First-principles data

With PBEsol, we obtain for LaSeF in P63mc, no. 186 a lowest optical phonon frequency at Γ (imaginary shown as negative) of 26.59 cm⁻¹, an average electronic part of the relative permittivity of 5.204, a zero-frequency electronic refractive index (directional average) of 2.281 and a birefringence (ne − no) of 0.140.
With PBEsol, we obtain for NiRh2 in I4/mmm, no. 139 a lowest optical phonon frequency at Γ (imaginary shown as negative) of 159.5 cm⁻¹, a phonon resistivity ρph perpendicular to c at T = 300 K of 8.258 μΩ-cm, a ρc (phonon-limited, 300 K) of 7.915 μΩ-cm, an electron-phonon coupling constant λ of 0.398 and a conduction-electron mean free path at 300 K of 5.165 nm.
Calculations on RhAl3 in P63/mmc, no. 194 with PET-OMat-S (machine-learned potential) yield a lowest optical phonon frequency at Γ (imaginary shown as negative) of 80.36 cm⁻¹.
With PET-MAD-S 1.6 (machine-learned potential), we obtain for Sn2Ge5Si in R3m a lowest optical phonon frequency at Γ (imaginary shown as negative) of 33.53 cm⁻¹.
With EAM (force field), we obtain for MgZrCo in Cmcm, no. 63 (remark: doubtful: it relaxed to a cell whose proportions differ from the given one's by over 8%) a lowest optical phonon frequency at Γ (imaginary shown as negative) of 96.17 cm⁻¹.
Calculations on SrAu2Si2 in I4/mmm, no. 139 with PBEsol yield a lowest optical phonon frequency at Γ (imaginary shown as negative) of 58.57 cm⁻¹.
With PET-OMat-S (machine-learned potential), we obtain for ScTi2InC in P4/mmm, no. 123 a lowest optical phonon frequency at Γ (imaginary shown as negative) of 139.1 cm⁻¹.
Calculations on PH4Br in P4/nmm, no. 129 with LDA yield a lowest optical phonon frequency at Γ (imaginary shown as negative) of 59.77 cm⁻¹.
Calculations on Zr2HgN in Cmcm, no. 63 with PET-OMat-S (machine-learned potential) yield a lowest optical phonon frequency at Γ (imaginary shown as negative) of 28.88 cm⁻¹.
With r²SCAN, we obtain for RbLiZnS2 in C2/c, no. 15 a lowest optical phonon frequency at Γ (imaginary shown as negative) of 40.53 cm⁻¹, an average electronic part of the relative permittivity of 4.011 and a zero-frequency electronic refractive index (directional average) of 2.003.
Calculations on wurtzite CdTe in P63mc, no. 186 (at a pressure of 2 GPa) with Stillinger-Weber (force field) yield a lowest optical phonon frequency at Γ (imaginary shown as negative) of 48.11 cm⁻¹.
Calculations on BaLaGa2Ge2 in P-3m1 with PBEsol yield a lowest optical phonon frequency at Γ (imaginary shown as negative) of 84.91 cm⁻¹, a phonon resistivity ρph perpendicular to c at T = 300 K of 64.13 μΩ-cm, a ρc (phonon-limited, 300 K) of 109.2 μΩ-cm, an electron-phonon coupling constant λ of 0.710 and a conduction-electron mean free path at 300 K of 3.193 nm.
With vdW-DF-cx, we obtain for MoSeTe in R3m, no. 160 a lowest optical phonon frequency at Γ (imaginary shown as negative) of 137.6 cm⁻¹.
Calculations on L21 TaNi2Al with BLYP yield a lowest optical phonon frequency at Γ (imaginary shown as negative) of 112.5 cm⁻¹.
With r²SCAN, we obtain for MgV2O6 in C2/m, no. 12 (-1.2% uniaxial deformation along [100]) (remark: doubtful: a label or description may not fit the structure that was computed) a lowest optical phonon frequency at Γ (imaginary shown as negative) of 112.3 cm⁻¹ and an average electronic part of the relative permittivity of 3.927.
Calculations on r-BN in R3m, no. 160 (at a pressure of 4.5 GPa) with LDA yield a lowest optical phonon frequency at Γ (imaginary shown as negative) of 694.7 cm⁻¹.
With PET-OMat-S (machine-learned potential), we obtain for AuAg2Zn in P4/mmm, no. 123 (in the unit cell of AuCu2Zn) a lowest optical phonon frequency at Γ (imaginary shown as negative) of 123.9 cm⁻¹.
Calculations on Ta3PtN in Pm-3m, no. 221 (in the unit cell of V3PtN) with SevenNet-0 (machine-learned potential) yield a lowest optical phonon frequency at Γ (imaginary shown as negative) of -52.80 cm⁻¹.
Calculations on Sc2NbZn in P4/mmm with HSE06 yield a lowest optical phonon frequency at Γ (imaginary shown as negative) of 130.2 cm⁻¹.
Calculations on WSSe in R3m, no. 160 (+1% isotropic strain within the (0001) plane) with GFN1-xTB (tight binding) (remark: doubtful: it relaxed to a cell whose proportions differ from the given one's by over 8%) yield a lowest optical phonon frequency at Γ (imaginary shown as negative) of 212.0 cm⁻¹.
Calculations on Ba2InBiO6 in R-3, no. 148 with PBEsol yield a lowest optical phonon frequency at Γ (imaginary shown as negative) of 24.58 cm⁻¹.
Calculations on Pd2In3 in P-3m1, no. 164 (-2.4% uniaxial deformation along [0001]) with HSE06 yield a lowest optical phonon frequency at Γ (imaginary shown as negative) of 87.72 cm⁻¹.
With HSEsol, we obtain for TaNi2Si2 in I4/mmm, no. 139 (in the unit cell of HfNi2Si2) a lowest optical phonon frequency at Γ (imaginary shown as negative) of 88.97 cm⁻¹.
Calculations on Sn3S5Te in P31m, no. 157 with vdW-DF-C09 (remark: doubtful: it relaxed to a cell whose proportions differ from the given one's by over 8%) yield a lowest optical phonon frequency at Γ (imaginary shown as negative) of 52.85 cm⁻¹.